When the reaction N-H* + B(OEt)3 → N-B(OEt)2* + EtOH (first ligand exchange) on β-phase Si3N4(0001) at coverages of 6.0 NH2 nm⁻² and 6.0 NH nm⁻² (1.50 nm² cell) is calculated with r2SCAN+rVV10, the final-state B–N bond length (new bond) is 1.42 Å.